{"compound": "cubic SrSnO3", "method": "GLLB-SC", "average electron effective mass [m_e]": 0.24}
{"compound": "AlGaB2N4", "space_group": "Amm2", "system": "+2% uniaxial strain along [001], other dimensions held", "method": "DFT-LDA", "average electron effective mass [m_e]": 0.49}
{"compound": "gamma-Ca2SiO4", "space_group": "Pnma", "system": "-3% biaxial strain in the (001) plane", "method": "DFT (PBEsol)", "average electron effective mass [m_e]": 0.55}
{"compound": "CsBiF4", "space_group": "R-3m, rhombohedral", "method": "r2SCAN meta-GGA", "remark": "doubtful", "average electron effective mass [m_e]": 1.26}
{"compound": "AuInF4", "space_group": "Cmmm", "method": "r2SCAN meta-GGA", "average electron effective mass [m_e]": 0.55}
{"compound": "Ba2Cd2BiAsF2", "space_group": "P4mm, tetragonal", "system": "+1% biaxial strain parallel to (001)", "method": "DFT (PBE)", "average electron effective mass [m_e]": 0.20}
{"compound": "ordered Mg0.5Zn0.5Se", "space_group": "R3m, rhombohedral", "method": "GLLB-SC", "average electron effective mass [m_e]": 0.17}
{"compound": "ordered SnCd0.5Zn0.5O2", "space_group": "Pm, monoclinic", "method": "DFT-LDA", "average electron effective mass [m_e]": 0.50}
{"compound": "Bi2VAsO8", "space_group": "I-4", "method": "DFT (PBE)", "average electron effective mass [m_e]": 2.31}
{"compound": "cubic perovskite BaSnO3", "system": "under uniaxial strain of -1.5% in the [001] direction, other dimensions fixed", "experiment": "BaSnO3 (cubic perovskite, Pm-3m): electron mass = 0.36 m_e (film, 7.6e+20 carriers per cm³, heavily n-type doped, nonparabolic band)", "method": "PBE+SOC", "average electron effective mass [m_e]": 0.14}
{"compound": "TiSnSi2O8", "space_group": "Pmmn, orthorhombic", "method": "DFT (PBE)", "average electron effective mass [m_e]": 1.61}
{"compound": "Al3As2Sb", "space_group": "Cm, monoclinic", "system": "+3% biaxial strain parallel to (001)", "method": "r2SCAN meta-GGA", "average electron effective mass [m_e]": 0.38}
{"compound": "Ge3Si5", "space_group": "Cm", "system": "+1.5% uniaxial strain along [100]", "method": "DFT (PBEsol)", "remark": "doubtful: the gap is so narrow that the bands may be inverted", "average electron effective mass [m_e]": 0.27}
{"compound": "Ge2BiSbS5", "space_group": "Cm, monoclinic", "method": "DFT (PBEsol)", "remark": "doubtful: the gap is so narrow that the bands may be inverted", "average electron effective mass [m_e]": 0.14}
{"compound": "ordered PbHf0.5Ti0.5O3", "space_group": "P4mm, tetragonal", "method": "DFT (PBEsol)", "remark": "doubtful", "average electron effective mass [m_e]": 0.47}
{"compound": "zinc-blende AlAs", "space_group": "F-43m", "system": "+1.6% biaxial strain in the (110) plane", "experiment": "unstrained AlAs (F-43m): electron mass = 0.35 m_e (density-of-states, approximate)", "method": "RPBE", "average electron effective mass [m_e]": 0.10}
{"compound": "ScAlN2", "space_group": "P3m1", "system": "on the lattice of InAlN2", "method": "DFT (PBEsol)", "remark": "doubtful", "average electron effective mass [m_e]": 0.89}
{"compound": "NaCl-type BaO", "system": "at p = 2 GPa", "experiment": "BaO (phase not stated) at ambient pressure: electron mass = 0.59 m_e (600 K, Hall mobility)", "method": "r2SCAN meta-GGA", "average electron effective mass [m_e]": 0.47}
{"compound": "ordered Sc0.25In0.75N", "space_group": "Cm, monoclinic", "system": "+0.8% biaxial strain parallel to (001)", "method": "DFT (PBE)", "average electron effective mass [m_e]": 0.12}
{"compound": "CuNbO3", "space_group": "R-3c, rhombohedral", "method": "DFT-LDA", "average electron effective mass [m_e]": 0.50}
{"compound": "PbAl2S4", "space_group": "Cccm, orthorhombic", "system": "+2% biaxial strain parallel to (001)", "method": "r2SCAN meta-GGA", "average electron effective mass [m_e]": 0.62}
{"compound": "Al2Se3", "space_group": "R3, rhombohedral", "method": "GLLB-SC", "average electron effective mass [m_e]": 0.21}
{"compound": "Na2PtO6", "space_group": "R-3, rhombohedral", "method": "DFT (PBEsol)", "remark": "doubtful", "average electron effective mass [m_e]": 0.94}
{"compound": "Ga2Al4As3Sb3", "space_group": "Cm, monoclinic", "method": "mBJ", "average electron effective mass [m_e]": 0.15}